Simulation summary

According to r²SCAN, an O vacancy with added NH near the interface of SiO2 on relaxed Si0.25Ge0.75(001) (0.0 Å into the amorphous SiO2 from interface 1) (remark: one site in one model; not checked against measurements) has a passivation reaction energy (negative if exothermic) exchanging atoms with N2 molecules and H2 molecules (Fermi level at mid-gap of Si0.25Ge0.75) of -1.82 eV and a passivation reaction energy (negative if exothermic) from NH3, releasing H2 (Fermi level at mid-gap of Si0.25Ge0.75) of -0.83 eV.
At the HISS level, an O vacancy with added NH near the interface of Al2O3 on cation-terminated In0.5Ga0.5As(001) (0.1 Å inside In0.5Ga0.5As from interface 1, the cation-terminated top In0.5Ga0.5As (001) surface capped by Al2O3) (remark: one site in one model; includes a wider rearrangement of the stack; not checked against measurements) shows a passivation reaction energy (negative if exothermic) exchanging atoms with N2 molecules and H2 molecules (Fermi level at mid-gap of In0.5Ga0.5As) of -0.92 eV and a passivation reaction energy (negative if exothermic) from NH3, releasing H2 (Fermi level at mid-gap of In0.5Ga0.5As) of 0.30 eV.
According to r²SCAN, a regular As-As bond with added NH near the interface of Al2O3 on As-terminated GaAs(001) (1.0 Å into the GaAs from interface 1, the upper As-terminated (001) face of GaAs against Al2O3) (remark: one site in one model; a lower structure may be missing; the passivant doesn't stay bonded at the defect; includes a wider rearrangement of the stack; not checked against measurements) has a passivation reaction energy (negative if exothermic) exchanging atoms with N2 molecules and H2 molecules (Fermi level at mid-gap of GaAs) of -1.13 eV and a passivation reaction energy (negative if exothermic) from NH3, releasing H2 (Fermi level at mid-gap of GaAs) of -0.14 eV.